DFT results

Q: What does r2SCAN+rVV10 give for Pa3TeBr7 (P3m1)?
A: The conduction-band density-of-states effective mass is 4.0 m_e, the conduction-band effective DOS at 300 K is 2e+20 per cm³, the splitting between the lowest CB and the next like-spin CB is 0.13 eV, the separation between the spin-up and spin-down conduction band minima is 0.23 eV, the hole effective mass is 17 m_e and the hole DOS mass mdh is 11 m_e.

Task: estimate the r2SCAN+rVV10 result for tetragonal La5AuSe8 (I-4, No. 82).
Answer: distance between the nearest gold and selenium atoms 2.88 Å and distance between the nearest lanthanum and selenium atoms 2.98 Å